Calculated properties

| crystal | symmetry | case | method | remark | result |
|---|---|---|---|---|---|
| barium iridium rhodium boride BaIrRhB2 | I-4m2 | (100) face, 7.8 Å film | r2SCAN | - | work function 3.67 eV |
| BNTi2 | Cmcm | (100) face, 4.7 Å film | LDA | - | work function 3.85 eV |
| In3Al3B2N8 | Cmm2 | neutral N vacancy (site 4 of 4), 32-atom cell | PBEsol | - | net spin moment of the cell 0.998 μB; largest spin moment on one atom 0.095 μB |
| zirconium nickel sulfide ZrNi3S3 | R-3 | aluminum substituting for nickel, 1 in 12 | PET-OMat-S (machine-learned potential) | - | substitution energy -0.05 eV |
| TiV8Mo3 intermetallic | P3m1 | niobium substituting for vanadium (site 1 of 4), 1 in 24 | PBEsol | - | density of states within about 0.4 eV of the Fermi level 0.827 states/eV per atom |
| potassium sodium copper fluoride K2NaCuF6 | Fm-3m | - | DD-RSH-CAM | not the ground state | magnetic moment 0.20 μB/atom |
| Sb2SeTe2 | P-1 | - | rev-vdW-DF2 | - | theoretical gap between filled and empty levels 0.104 eV |
| SrPdPO5 | C2/c | neutral O vacancy (site 3 of 3), 32-atom cell, from the pure elements | PBEsol | - | formation energy 3.52 eV |